Calculated properties

The (100) surface of Mg4PtCu (space group I422) (6.4 Å film) was studied in PET-OMat-S (machine-learned potential), where its specific surface energy equals 1.05 J m⁻². SnGe5Si2 (space group No. 82) was studied in HSE06, where its computed band-gap energy equals 0.80 eV.